Crystal; Case; Method; Remark; Formation plus migration energy for long-range diffusion, from the lowest-energy site, charge state +1 [eV]
amorphous indium gallium zinc oxide (In:Ga:Zn = 3:1:1 in atomic ratio) with interstitial hydrogen; N = 168 atoms, sample 7, EF − E_CBM = 0, with respect to ½H2; HSE06 (relaxed in HSE06); "a learned potential made the glass; the activation energy is too high, to judge by measurements"; -0.18
interstitial H in amorphous In2O3 (in cells of 150 atoms); N = 150 atoms, sample 5, EF − E_CBM = 0, with respect to ½H2; HSE06; "a learned potential made the glass; the activation energy is too high, to judge by measurements on In-Ga-Zn oxides"; -0.28
amorphous indium gallium zinc oxide (In:Ga:Zn = 2:2:1 in atomic ratio) with interstitial hydrogen; N = 168 atoms, sample 2, EF − E_CBM = 0, with respect to ½H2; DD-PBE0; "a learned potential made the glass; the activation energy is too high, to judge by measurements"; 0.59